Computed values

HSE06 gives Si on Hf's site next to W on Hf's site in monoclinic HfO2 (space group P21/c) (charge -2, spin 1, about C1 symmetry, nucleus: W with 6 O at 2.02 to 2.24 Å, part of the defect and with the most spin) (remark: may be spin-contaminated) a ∫(ρ↑ − ρ↓) dV over the atom's Voronoi cell of 2.267 electrons, a s contribution to the site's PAW-sphere spin magnetisation of 0.107 electrons, an integrated p spin density inside the atomic PAW sphere of 0.005 electrons, a d-projected spin magnetization within the atom's PAW sphere of 2.114 electrons and a f component of the site's PAW-sphere spin magnetisation of 0.002 electrons.